{"compound": "Ca2SbN3", "space_group": "C2/c", "method": "HSE06", "formation energy [eV per atom]": -0.49}
{"compound": "Ca2PI", "space_group": "P-3m1", "method": "r²SCAN", "formation energy [eV per atom]": -1.59}
{"compound": "BaPtSnGe2", "space_group": "I4mm", "method": "GGA-PBEsol", "formation energy [eV per atom]": -0.70}
{"compound": "Na3MoO3F3", "space_group": "R3", "method": "GGA-PBEsol", "formation energy [eV per atom]": -2.45}
{"compound": "Ca3Fe2CuO6", "space_group": "C2/m", "method": "MS-B86bl", "remark": "doubtful: it includes the strain energy of another functional's geometry", "formation energy [eV per atom]": -1.86}
{"compound": "Ba2SrSb2", "space_group": "P-3m1", "method": "revTPSS", "remark": "doubtful: it includes the strain energy of another functional's geometry", "formation energy [eV per atom]": -1.07}
{"compound": "SrLuAgSe3", "space_group": "Cmcm", "method": "HSE06", "formation energy [eV per atom]": -1.65}
{"compound": "GaB3Sb4", "space_group": "Pmm2", "method": "r²SCAN+SOC", "formation energy [eV per atom]": 0.28}
{"compound": "ZrNbMo", "space_group": "P3m1", "method": "r²SCAN+rVV10", "formation energy [eV per atom]": 0.02}
{"compound": "TiRuGe", "space_group": "P-62m", "method": "MACE-MPA-0 (machine-learned potential)", "remark": "doubtful: it relaxed to a cell whose proportions differ from the given one's by over 8%", "formation energy [eV per atom]": -0.64}
{"compound": "HfNbIn", "space_group": "I4mm", "method": "rev-vdW-DF2", "remark": "doubtful: it includes the strain energy of another functional's geometry", "formation energy [eV per atom]": -0.02}
{"compound": "β-molybdenum digermanide", "method": "r²SCAN", "formation energy [eV per atom]": -0.10}
{"compound": "ZrIrPtZn", "space_group": "I-4m2", "method": "GGA-PBEsol", "formation energy [eV per atom]": -0.78}
{"compound": "TiVGe", "space_group": "I4/mmm", "method": "r²SCAN+SOC", "remark": "doubtful: it includes the strain energy of another functional's geometry", "formation energy [eV per atom]": -0.64}
{"compound": "CsLuInF7", "space_group": "Amm2", "method": "LDA", "remark": "doubtful: it includes the strain energy of another functional's geometry", "formation energy [eV per atom]": -3.42}
{"compound": "SrYSi4", "space_group": "I-4m2", "method": "MS-B86bl", "formation energy [eV per atom]": -0.39}
{"compound": "BaPdAs", "space_group": "P-6m2", "method": "GGA-PBEsol", "formation energy [eV per atom]": -0.95}
{"compound": "NbSn2", "space_group": "I4/mmm", "method": "r²SCAN", "formation energy [eV per atom]": -0.06}
{"compound": "Ti4CN3", "space_group": "I4/mmm", "method": "PET-OMat-S (machine-learned potential)", "formation energy [eV per atom]": -1.58}
{"compound": "GaB3As3P", "space_group": "P3m1", "method": "MS1", "formation energy [eV per atom]": -0.05}
{"compound": "Ti2ZnAl", "space_group": "P4/mmm", "method": "LDA", "formation energy [eV per atom]": -0.34}
{"compound": "Sr2HfAlO6", "space_group": "Fm-3m", "method": "TM", "formation energy [eV per atom]": -3.14}
{"compound": "AgGaSn2", "space_group": "P4/mmm", "method": "LDA", "formation energy [eV per atom]": 0.05}
{"compound": "Mg3GaN", "space_group": "Pm-3m", "method": "r²SCAN", "formation energy [eV per atom]": -0.45}